{"compound": "gas-phase C2H4⁺ formation via e⁻ + Mo(C2H4)(CO)5 → Mo(CO)5 + C2H4⁺ + 2e⁻", "method": "ωB97M-V//ωB97X-D3(BJ)", "remark": "not checked against measurements", "minimum energy thermochemically required for the reaction at 0 K [eV]": 11.42}
{"compound": "gaseous AlMe2(SH)", "system": "name: dimethyl(sulfanyl)aluminium", "method": "CCSD(T)//ωB97X-D3(BJ)", "remark": "not checked against measurements", "IE_v [eV]": 9.88, "AIE [eV]": 9.30, "adiabatic electron affinity (AEA) [eV]": 0.22, "E(neutral) − E(anion) at the anion's equilibrium geometry [eV]": 1.08}
{"compound": "decomposition of surface-bound CH3N(CH2)CH2 to surface-bound CH3N(CH)CH2 and hydrogen adatom on Mo(110)", "method": "harmonic transition-state theory on rev-vdW-DF2", "remark": "this method missed its lab check on barriers", "log10 of the forward rate constant in s⁻¹ at 200 °C": 7.8, "log10 of the forward rate constant in s⁻¹ at 300 °C": 8.8, "log10 of the forward rate constant in s⁻¹ at 400 °C": 9.4, "log10(k_rev/s⁻¹) at 300 °C, per site at unit coverages": 4.4}
{"compound": "m-hafnium dioxide", "system": "point defect Cu_i, charge +2, spin 1/2, about Ci symmetry, nucleus: Hf with 7 O at 2.03 to 2.25 Å, 3.78 Å from the atom with the most spin, mean of 2 alike", "method": "r2SCAN on HSE06 geometries", "spin density integrated over the atom's Voronoi cell [electrons]": 0.002}
{"compound": "N2 adsorbate on the silicon-terminated (111) face of TiSi2 in the C54 structure", "method": "optB88-vdW//rev-vdW-DF2", "remark": "the same calculation in rev-vdW-DF2 missed its lab check on binding energies", "ΔG_ads (harmonic approximation, 200 °C, 10 Pa) [eV]": 0.76, "ΔG_ads (harmonic approximation, 300 °C, 10 Pa) [eV]": 0.98, "ΔG_ads (harmonic approximation, 400 °C, 10 Pa) [eV]": 1.20}
{"compound": "wurtzite-type AlN with scandium on 25% of the cation sites, filling adjoining basal planes sequentially", "system": "Al36Sc12N48 supercell, cell shape and volume relaxed to zero stress", "method": "HSE06", "static relative permittivity εr normal to c at constant strain": 9.20, "κ33 (static, fixed strain)": 10.17}
{"compound": "InGaZnO4 (R3m) doped with titanium to 4.9×10²⁰ atoms/cm³ (4% of the gallium sites)", "system": "crystal with separate Ga and Zn layers, neutral dopants in a periodic supercell, undoped r2SCAN lattice parameters, without SOC", "method": "LAK on r2SCAN geometries", "remark": "not checked against measurements", "center of the conduction-band Ti d level relative to the valence band edge [eV]": 3.52, "Ti d-band minimum in the conduction band (relative to EV) [eV]": 3.28, "energy above the valence band edge of the top of the Ti d level in the conduction band [eV]": 3.92, "Ti d-level occupancy (level in the CB) [%]": 0.0, "Ti site-projected character of the CB-resonant Ti d state [%]": 67}
{"compound": "cobalt", "space_group": "#225", "system": "point defect Sc_Co", "method": "RPBE", "local moment of the impurity atom [μB]": -0.3, "defect-induced magnetic moment change ΔM [μB]": -3.9}
{"compound": "the Σ3 (7 7 -11)/(-5 -5 13)[1-10] asymmetric tilt grain boundary in fcc Ir", "method": "r²SCAN", "remark": "this method missed its lab check", "specific grain boundary energy [J/m^2]": 1.283, "excess volume divided by interface area, δV [Å]": 0.30}
{"compound": "single Rh adatom at a B-type step on Rh(111) with In in every other edge site", "method": "PBEsol", "remark": "the adatom is metastable, as it's lower once it enters or rearranges the surface; the added element's arrangement is assumed", "adatom energy at the step bottom relative to the terrace [eV]": -0.986}
{"compound": "Pb1 Rh1", "space_group": "#191", "system": "geometry optimized at the r²SCAN level", "method": "r2SCAN + Boltzmann transport with a constant mean free path", "remark": "this method missed its lab check; so anisotropic that a polycrystal's value can lie far from the mean", "apparent Hall density at T = 295 K based on the magnitude of the average RH [×10²² cm⁻³]": 0.798}
{"compound": "β-Si3N4(0001) with 6.0 NH2/nm² and 6.0 NH/nm²", "system": "band of the scissor of NH2 bonded to Si (3 modes per cell) at the reacting site before the step N-H* + HfCp(NMe2)3 → N-Hf(C5H5)(NMe2)2* + HNMe2, 1.5 nm² per periodic cell", "method": "rev-vdW-DF2", "remark": "not checked against measurements", "infrared band strength per cell for out-of-plane polarisation [km/mol]": 85}
{"compound": "a free-standing (101) film of 6 cation layers cut from tetragonal (P42/nmc) HfO2", "system": "indexed on a 3.6 × 3.6 × 5.2 Å cell, bare, doped with 1 La for Hf and 1 F for O per 45 Å² cell, dopants in the second cation layer", "method": "one-shot HSE06 on r2SCAN+rVV10 orbitals and geometries", "remark": "not checked against measurements; the doped film is only metastable", "solution energy (taking up hexagonal La2O3 and HF and giving off monoclinic HfO2 and H2O) [eV per La]": -1.237}
{"compound": "gaseous ZnMeCl", "system": "name: chloro(methyl)zinc", "method": "B2GP-PLYP-D3(BJ)//ωB97X-D3(BJ)", "IE_v [eV]": 10.94}
{"compound": "Si2Cl6(ads) → SiCl2SiCl3(ads) + Cl(ads) on Si-terminated PtSi(011) (axes b < a < c)", "method": "harmonic transition-state theory on RPBE//rev-vdW-DF2", "remark": "the reactant is unbound in this method, so this means little", "log10 of the forward rate constant in s⁻¹ at 200 °C": 3.4, "log10 of the forward rate constant in s⁻¹ at 300 °C": 4.9, "log10 of the forward rate constant in s⁻¹ at 400 °C": 6.0}
{"compound": "isolated neutral V–Lu atom pair", "system": "ΔE = E_pair − ΣE_atom, lowest electronic state identified", "method": "scalar-relativistic r2SCAN", "remark": "not checked against measurements", "pair interaction energy at an interatomic distance of 0.7 Å [eV]": 618.7, "pair interaction energy at an interatomic distance of 0.8 Å [eV]": 353.1, "pair interaction energy at an interatomic distance of 0.9 Å [eV]": 204.7}
{"compound": "gas-phase reaction SbH2(OMe) → SbH3 + HCHO", "method": "transition-state theory on ωB97M-V//PBE0-D3(BJ)", "remark": "not checked against measurements", "log10 of the high-pressure-limit unimolecular rate constant k∞ in s⁻¹ at 200 °C": -13.6, "log10 of the high-pressure-limit unimolecular rate constant k∞ in s⁻¹ at 300 °C": -8.9, "log10 of the high-pressure-limit unimolecular rate constant k∞ in s⁻¹ at 400 °C": -5.6}
{"compound": "Ru", "space_group": "P63/mmc", "system": "(3-1-20) surface, unreconstructed, terrace ending in a close pair of planes, vicinal to (10-10), lowest-energy edge termination in PBEsol, whose least coordinated atom is Ru with 7 neighbours", "method": "LDA on rescaled PBEsol geometries", "remark": "not checked against measurements", "work function [eV]": 4.84, "measured": "Ru (hexagonal close packed, P63/mmc): work function = 4.71 eV"}
{"compound": "Se-site Si in free-standing 1T-PtSe2 single layer", "method": "rev-vdW-DF2", "equilibrium charge state at midgap [e]": 0.00}
{"compound": "a-Al2O3 with an OH site density of 7.2 sites/nm²", "system": "HfCl4 adsorbed on a full inhibitor layer of bis(dimethylamino)dimethylsilane (bound by SiMe2(NMe2)2 + H* → SiC4H12N* + C2H7N; 1.8 per nm²), less one molecule per cell,, A = 1.11 nm², P = 10 Pa", "method": "transition-state theory on HSE06-D3(BJ)//r2SCAN+rVV10", "remark": "not checked against measurements; one patch of a glass that a learned potential made; the slab has a lower form; with estimated vibrations", "log10 of the equilibrium fractional coverage by the intact molecule at 250 °C, ignoring reactions": 0.0}
{"compound": "Ce-doped SnO2 (P42/mnm, 4.17% of Sn sites substituted, 1.1×10²¹ cm⁻³)", "system": "periodic dopants in the neutral charge state, lattice vectors of the r2SCAN-relaxed undoped host, spin-orbit effects omitted", "method": "LAK on r2SCAN geometries", "remark": "not checked against measurements", "mean energy of the lowest Ce f level in the conduction band (above the valence band edge) [eV]": 2.46, "bottom of the lowest Ce f level in the conduction band (above the valence band edge) [eV]": 2.46, "top of the lowest Ce f level in the conduction band (above the valence band edge) [eV]": 2.46, "filling of the lowest Ce f level in the conduction band [%]": 0.0, "share on Ce of the lowest Ce f level in the conduction band [%]": 100}
{"compound": "gas-phase reaction WOCl4(py) → WOCl4 + pyridine", "system": "py: pyridine", "method": "a collision-limit estimate on CCSD(T)//PBE0-D3(BJ)", "remark": "not checked against measurements", "log₁₀ of the upper-bound high-pressure-limit rate coefficient in s⁻¹ at 200 °C": 7.3, "log₁₀ of the upper-bound high-pressure-limit rate coefficient in s⁻¹ at 300 °C": 9.3, "log₁₀ of the upper-bound high-pressure-limit rate coefficient in s⁻¹ at 400 °C": 10.7}
{"compound": "aluminum", "space_group": "#225", "system": "V substituting for Al at the unstable stacking fault for 1/6[11-2] slip on (111)", "method": "RPBE on r2SCAN geometries", "remark": "not checked against measurements; this method finds another magnetic state", "E_seg at the site nearest the fault plane, negative for binding [eV]": 0.146, "minimum segregation energy among sites near the fault, negative if attractive [eV]": 0.011}
{"compound": "dissociative electron attachment to gas-phase MoF3(NH2) forming NH2⁻ and MoF3", "method": "CCSD(T)//ωB97X-D3(BJ)", "remark": "not checked against measurements", "minimum energy thermochemically required for the reaction at 0 K [eV]": 2.15}
{"compound": "hydrogen-passivated Si0.5Ge0.5(100)-2×1 surface with a single H bonded to every dimer atom", "system": "etch step (*Ge)2(*GeH)Si(OH) + H2O(g) → (*Ge)2Si(OH)2 + *GeH2 (H2O breaking the Si-Ge dimer bond), cleavage of the 2.46 Å bond of the Si initially coordinated by O at 1.66 Å and Ge at 2.39, 2.39 and 2.46 Å, cell area 1.22 nm²", "method": "HSE06-D3(BJ)//r2SCAN+rVV10", "remark": "not checked against measurements; one random arrangement of the alloy", "energy change on adsorption of the intact reactant (negative if bound) [eV]": -0.45, "reaction energy ΔEr (product relative to isolated reactants) [eV]": -0.86, "reaction energy E_rxn of product formation at the best site located, referenced to infinitely separated reactants [eV]": -0.92}
{"compound": "BiCl3 adsorbate on the clean (111) surface of copper", "system": "associative (non-dissociative) adsorption at 1.14 nm⁻²", "method": "rev-vdW-DF2", "remark": "at best metastable, as a reacted form is lower in r2SCAN+rVV10", "d_min(Cl_ads-Cu_surf) [Å]": 2.45}
{"compound": "diamond cubic silicon", "space_group": "#227", "system": "point defect Ca_i, overall spin moment 0 μB when the defect charge is +2, 1 μB when it is +1", "method": "DD-r2SCAN", "configuration-coordinate difference ΔQ between the q = +2 and q = +1 equilibrium geometries [amu^½ Å]": 0.47, "maximum atomic displacement between charge states +2 and +1 [Å]": 0.03}
{"compound": "Ruddlesden-Popper Sr2TiO4 with 2 Al for Ti and 1 O vacancy in 4 formula units", "system": "lowest arrangement found, stress-free, space group Cmmm, the ideal Ruddlesden-Popper cell's axes a ≤ b", "method": "PBEsol on r2SCAN+rVV10 geometries", "remark": "not checked against measurements", "mean Z*aa(Ti) [e]": 7.10, "average Ti Born charge Z* parallel to b [e]": 7.09, "average dynamical effective charge of titanium in the c direction [e]": 4.58, "mean Z*aa(O) [e]": -2.61, "average O Born charge Z* parallel to b [e]": -2.53, "average dynamical effective charge of oxygen in the c direction [e]": -2.40}
{"compound": "Mo1 N1 Ta1", "space_group": "#129", "method": "r2SCAN + Boltzmann transport", "remark": "this method missed its lab check; the phonons aren't converged; the lattice has imaginary phonons at 295 K in one or more functionals", "phonon-limited electrical resistivity along a at 673 K [μΩ-cm]": 22.6, "phonon-limited electrical resistivity along c at 673 K [μΩ-cm]": 164, "direction-averaged phonon-limited resistivity at 673 K [μΩ-cm]": 31.7}
{"compound": "the gas-phase dissociative ionization e⁻ + Te(OMe) → Te⁺ + OCH3 + 2 e⁻", "method": "CCSD(T)//ωB97X-D3(BJ)", "remark": "not checked against measurements", "minimum energy thermochemically required for the reaction at 0 K [eV]": 11.00}
{"compound": "ZrO2:Gd,Nb (3.12 and 3.12 cat%, respectively) in the monoclinic P21/c phase", "system": "no applied stress, one SQS realization with cell contents Zr30GdNbO64", "method": "r²SCAN", "remark": "not checked against measurements", "shortest lattice parameter of the pseudocubic cell [Å]": 5.159, "bpc (apc ≤ bpc ≤ cpc) [Å]": 5.232, "largest of the three pseudocubic cell lengths [Å]": 5.334}
{"compound": "underdense amorphous InGaZnO4 of density 4.75 g/cm³", "system": "Ga atom (bonded to 4 O; 3.61 Å from the defect) at an O vacancy holding two H (charge 0; as two H on metals; the missing O was bonded to 2 In and 1 Zn; nearest metals In at 2.1 Å, In at 2.5 Å, Zn at 2.5 Å, Zn at 2.6 Å and Zn at 3.7 Å)", "method": "r²SCAN", "remark": "not checked against measurements; a learned potential made the glass; with the core hole its sign may differ", "Ga 1s binding energy shift without final-state effects, relative to the Ga average in the defect-free film [eV]": 0.33, "initial-state gallium 1s core-electron binding energy minus that of the same atom without the defect [eV]": -0.06}